DFT results

Calculations on Ti_3/AlN(101̄0) (clean surface) (lowest form found, unreacted with the surface) with r2SCAN+rVV10 (remark: this method missed its lab check; a much lower form may have been missed; its magnetic state differs between methods; the flat form isn't level) yield a dissociation energy for loss of one atom as an isolated adatom of 1.11 eV.
With rev-vdW-DF2//r2SCAN+rVV10, we obtain for the reaction O-[C3H9Si]* + Hf(NMe2)4 → O-Hf(NMe2)3* + [C3H9Si]NMe2 (Hf(NMe2)4 = tetrakis(dimethylamido)hafnium) at a full inhibitor layer of (dimethylamino)trimethylsilane (bound by SiMe3(NMe2) + H* → SiC3H9* + C2H7N; 2.0 per nm²) on OH/NH-covered β-Si₃N₄(0001), with 6.0 OH nm⁻² and 6.0 NH nm⁻² (1.50 nm² cell) (remark: not checked against measurements; the slab has a lower form) a reaction energy from the separated reactants to the adsorbed products of 1.34 eV and a reaction energy between isolated reactants and isolated products of -0.62 eV.
With DD-r2SCAN, we obtain for a Niᵢ center in 4H-SiC (P6₃mc, No. 186) (in its lowest form at each charge) (remark: not checked against measurements) a (+/0) donor level above the valence band of 0.81 eV, a dε(+1/0)/dP, referenced to the VBM of -7 meV/GPa and a d[EC − ε(+1/0)]/dP of 10 meV/GPa.
With r2SCAN+rVV10 on rescaled rev-vdW-DF2 geometries, we obtain for Ni in place of one Mo atom 3.1 Å below the Si-terminated tetragonal MoSi2(112) surface (remark: the same calculation in rev-vdW-DF2 missed its lab check on pure metals) a substitution energy E_sub (Ni from FM bulk Ni, Mo to bulk Mo) of 1.56 eV and an impurity segregation energy, E(this site) − E(same site type 5.0 Å deep) of -0.59 eV.